C16H18N2O3 [P21] was studied in r2SCAN+rVV10 shifted to the HSE06 gap, where its direct optical absorption onset E$_{onset}$ at 1 μm⁻¹ equals 4.33 eV, its calculated optical absorption onset relative to E$_g$ equals 0.06 eV, its direct optical absorption onset E$_{onset}$ at 10 μm⁻¹ equals 4.44 eV, its optical absorption coefficient for vertical transitions at a wavelength of 589 nm equals 0.00 per μm and its ideal solar cell efficiency for a 0.5 μm thick absorber with direct absorption only equals 0.0 %.